Simulation summary

Task: estimate the r2SCAN result for Ag1 Al1 (R-3m, No. 166).
Answer: CIELAB lightness 91, CIELAB red-green coordinate a* 1, CIELAB yellow-blue coordinate b* 0.00 and metric chroma C*_ab 1

Q: What does r2SCAN+rVV10 shifted to the HSE06 gap give for delafossite KCeS2?
A: The index of refraction at 589 nm for light polarized perpendicular to the c-axis is 2.12 and the n_c(589 nm) is 1.99.

Task: estimate the r2SCAN result for B2 Ir2 Sc1 (I4/mmm, No. 139).
Answer: Sc 3d PDOS at E_F (states/eV/Sc atom) 0.63, Ir 5d PDOS at E_F (states/eV/Ir atom) 0.27 and B 2p PDOS at E_F (states/eV/B atom) 0.16

Task: estimate the r2SCAN result for Cu5 Mn1 (Cmmm, No. 65).
Answer: principal EFG component V_zz at the Mn site -0.49 ×10²¹ V/m², quadrupole asymmetry parameter for manganese 0.52, magnitude of the Mn quadrupole coupling constant 3.88 MHz and highest nuclear quadrupole resonance frequency of manganese 1.11 MHz